First-principles data

* Rb₂NaRhF₆ in Fm3̄m: LDA (remark: doubtful) directionally averaged hole effective mass (harmonic mean) 6.661 m₀